Simulation summary

rhombohedral AlB6As7 in R3, No. 146 by r²SCAN -> formation enthalpy -0.08 eV atom⁻¹
monoclinic Cs2CuTe2 in C2/m, No. 12, on the lattice of Cs2PdTe2 by GGA-PBEsol -> mean nearest-neighbour distance 3.122 angstrom, ⟨dNN⟩ (Cu site, 4-fold coordination) 2.667 angstrom
monoclinic LuScTa2O8 in P2, No. 3, +1.5% biaxial strain in the (100) plane, other dimensions held by r2SCANh -> calculated direct band gap 5.427 eV
tetragonal ZnGaAlS4 in I-4, No. 82 by HSE06@PBE -> calculated direct band gap 4.015 eV
orthorhombic Ir2Pd2CoNi3Si4 in Pmm2, No. 25 by BEEF-vdW (remark: doubtful: it includes the strain energy of another functional's geometry) -> energy relative to the ordered Fmm2 structure 3.609 meV atom⁻¹
Mg6Zn3HgS2Te8 in Cm, +2% biaxial strain in the (100) plane, other dimensions held by r²SCAN -> strain energy Es 5.037 meV atom⁻¹, mean in-plane stress (negative in compression) 1.245 GPa
tetragonal SrPbSn2O6 in I-42m, No. 121 by GGA-PBEsol -> calculated bandgap energy 1.53 eV
orthorhombic Ga6AsP5 in C222, No. 21, +1.6% uniaxial strain along [010] by r²SCAN -> calculated bandgap energy 1.71 eV